At the rev-vdW-DF2 level, CuGaO2 (space group Cmc21) (+4.5% biaxial strain in the (010) plane, other dimensions held) shows a density of states within about 0.2 eV of the Fermi energy of 0.381 states/eV per atom, a total energy per atom referenced to zero strain of 18.29 meV atom⁻¹ and an average in-plane stress (σxx + σyy)/2 (tensile > 0) of 4.547 GPa.